With r2SCAN meta-GGA, we obtain for Hf and V on each other's sites in HfVGe in P4/nmm (charge: 0) a formation energy of a close antisite pair of 1.89 eV.

Calculations on the (001) surface plane of Sc2Nb in C2/m (terminated by Sc over Sc) with r2SCAN meta-GGA yield a work function of 3.6 eV.

With r2SCAN+rVV10, we obtain for HfNbTe4 in C2/m an energy cost of exfoliation per unit area (ΔE_exf) of 22.8 meV/Å², a layer exfoliation energy (ΔE_exf) of 96 meV atom⁻¹, an exfoliation energy for a more favorable stacking order of 23.0 meV/Å², a single-layer electronic density of states at the Fermi energy of 0.46 per eV per atom and a monolayer WF of 4.83 eV.

Calculations on a random alloy of GeSe1.5S0.5 in Fdd2 with HSE06 hybrid DFT yield a theoretical band gap of 2.6 eV.

Calculations on the (10-1) surface plane of La5YP6 in C2/m (terminated by La5YP6 over La5YP6) with r2SCAN+rVV10 yield a surface formation energy of 0.8 J m⁻².

Calculations on Ge on P's site in HgPbP14 in Pnma (site 4c at 0.09 0.25 0.39, in the growth that favours it most) with r2SCAN with HSE06 band edges (remark: further charges may be stable) yield an E_f(q = 0, EF = E_VBM) of 0.89 eV and an E_f(q = -1, EF = E_VBM) of 1.62 eV.

With r2SCAN meta-GGA, we obtain for the (110) surface plane of Zn2BeO3 in Imm2 (terminated by a half-occupied layer of O over Zn, from the bulk band edges) an electron affinity χ of 3.5 eV.

With r2SCAN meta-GGA, we obtain for the (100) surface plane of Li2RhAl in F-43m (terminated by a half-occupied layer of LiAl over LiRh) a work function of 3.3 eV.